Calculated properties

We ran r2SCAN+rVV10 with HSE06 band edges on Fm-3m BaO(100)/Fd-3m Si(100), fit 2 and found that its valence-band offset (film minus the substrate) is -1.40 eV and its conduction-band offset (film minus the substrate) is 0.712 eV.